Computed values

r²SCAN+rVV10 predicts that the (310) surface of Cs8PdI6 [I4/mmm] has a surface energy of 0.3 J/m².

r²SCAN+rVV10 gives Nb3S4(100) [Pnnm] a surface energy of 1.5 J/m².

r²SCAN+rVV10 predicts that the (221) surface of La3InSe6 [Cmc21] has a surface energy of 0.6 J/m².

r2SCAN gives InRbO2(010) [Pbca] a surface energy of 0.9 J/m².

r2SCAN gives Ga2Zn2S5(11-1) [P1] a surface energy of 0.6 J/m².

r2SCAN gives Be2BPN4(010) [Pc] a surface energy of 1.4 J/m².

r2SCAN gives wolframite-type scandium tantalate(010) [P2/c] a surface energy of 1.0 J/m².

r2SCAN predicts that the (11-23) surface of TiTa4Re4Os [R-3m] has a surface energy of 3.7 J/m².

r2SCAN predicts that the (2-11) surface of Cs11LiPd6I12Cl24 [P1] has a surface energy of 0.1 J/m².

r2SCAN predicts that the (100) surface of Ti2Ni4AlGe [P4/mmm] (no spin) has a surface energy of 1.8 J/m².

r²SCAN+rVV10 gives ordered Ga0.5Al0.5N(10-10) [P3m1] a surface energy of 2.3 J/m².

r²SCAN+rVV10 predicts that the (23-50) surface of hexagonal LaBr3 [P63/m] has a surface energy of 0.2 J/m².

r2SCAN gives Zr3C2O2(0001) [R-3m] a surface energy of 0.4 J/m².

r²SCAN+rVV10 predicts that ordered CsNdSe1.5S0.5(0001) [R-3m] has a surface energy of 0.5 J/m².

r2SCAN predicts that the (100) surface of In2Cr3O12 [Pbcn] (no spin) has a surface energy of 0.4 J/m².

r2SCAN predicts that Mg3Nd6GeSe14(02-21) [P3] has a surface energy of 0.6 J/m².